Within PBEsol, Si: silicon with 2 O and 2 P added, and 2 Si removed, in charge state +1, structure 6108bf is found to have a total energy change from the initial state of 0.03 eV.